{"formula": "BaPt2InSn", "sg": "P4/nmm", "xc": "r2SCAN meta-GGA", "In quadrupolar coupling constant C_Q (absolute value) [MHz]": 122, "max. NQR freq. (In) [MHz]": 20.3, "Sn-site V_zz [×10²¹ V/m²]": -8.15, "EFG asymmetry (Sn)": 0.00}
{"formula": "Ba4CaMo3O12", "sg": "Immm", "xc": "r2SCAN+U", "Ca quadrupolar coupling constant C_Q (absolute value) [MHz]": 2.44, "max. NQR freq. (Ca) [MHz]": 0.509}
{"formula": "CaAg4ZnIn2", "sg": "R-3m", "xc": "r2SCAN meta-GGA", "Zn quadrupolar coupling constant C_Q (absolute value) [MHz]": 0.766, "max. NQR freq. (Zn) [MHz]": 0.230, "In-site V_zz [×10²¹ V/m²]": 7.56, "EFG asymmetry (In)": 0.00, "In quadrupolar coupling constant C_Q (absolute value) [MHz]": 141, "max. NQR freq. (In) [MHz]": 23.5}
{"formula": "Cr2MnGeN", "sg": "Pmm2", "xc": "r2SCAN meta-GGA", "Ge quadrupolar coupling constant C_Q (absolute value) [MHz]": 4.93, "max. NQR freq. (Ge) [MHz]": 0.809, "N-site V_zz [×10²¹ V/m²]": 0.89, "EFG asymmetry (N)": 0.65, "N quadrupolar coupling constant C_Q (absolute value) [MHz]": 0.440, "max. NQR freq. (N) [MHz]": 0.402}